DFT results

monoclinic hafnia in P2_1/c, monoclinic, complex formed by a Ca-for-Hf substitution and a W-for-Hf substitution (Ca_{Hf}–W_{Hf}), charge 0, atom: W with 7 O at 1.83 to 2.23 Å, part of the defect / PBEsol ΔSCF on r2SCAN geometries (remark: such values missed their lab check, which had only other elements) / W 4f core-level binding energy shift relative to substitutional W on the Hf site in charge state +2 -0.52 eV
amorphous HfO2 on monolayer WSe2, W atom (bonded to 1 H at 2.03 Å and 5 Se at 2.49 to 2.53 Å; bonded to the added H; 3.1 Å into the monolayer WSe2 from the other interface) at a Se vacancy with added 2 H (charge +2; 1.3 Å into the monolayer WSe2 from the interface) in a stack / r2SCAN ΔSCF on HSE06+D3(BJ) geometries (remark: atoms' shifts narrowly missed their lab check; one small model of the interface) / W 4f core-level shift vs. the average line in pristine monolayer WSe2 0.69 eV